[r2SCAN] F_N in the TiN(001)–m-ZrO2(010)–TiN(001) capacitor stack with 5.5 surplus O per nm², interface 1, electrode-side interfacial plane, coordination 5 Ti, 9.2×10^13 cm^-2 (remark: one site in one model): length of the shortest bond formed by the F atom, with Ti = 2.18 Å, net atomic charge of F from Bader analysis = -0.86 e